According to HSE06 on r2SCAN geometries, a Zn atom (bonded to 4 O at 1.94 to 1.99 Å) in amorphous InGaZnO4 of low density (5.53 g/cm³) (defect-free, quenched sample 8) (remark: such values missed their lab check; a learned potential made the glass) has a quadrupole coupling C_Q of ⁶⁷Zn of 11.0 MHz.